## SiC (F-43m), in shear on (110) along [1-10], other stresses relaxed
DFT-PBEsol results
Cauchy shear stress τ under 1.4% shear deformation: 1.76 GPa
Cauchy shear stress τ under 3.5% shear deformation: 4.39 GPa
Cauchy shear stress τ under 7% shear deformation: 8.62 GPa
Cauchy shear stress τ under 10.5% shear deformation: 12.6 GPa
Cauchy shear stress τ under 14% shear deformation: 16.2 GPa
Cauchy shear stress τ under 17.5% shear deformation: 19.5 GPa

## amorphous InGaZnO4 quenched at 3 K/ps, Ga atom (neighbours O at 1.81, 1.84, 1.85 and 1.91 Å; nearest metal In at 3.10 Å; 2.43 Å from the defect) at interstitial H (charge +1; as a hydroxyl; nearest metals Ga at 2.4 Å, Zn at 2.5 Å, In at 2.9 Å, Zn at 3.0 Å and Ga at 3.3 Å)
DFT-r2SCAN results
remark: not checked against measurements; a learned potential made the glass; without the cell's charged background, about 0.2 eV higher per unit of positive charge; with the core hole its sign may differ
initial-state Ga 1s core-level binding energy shift relative to the Ga average in the defect-free film: 0.41 eV
Ga 1s binding energy shift in the initial-state approximation, relative to the same atom without the defect: 0.23 eV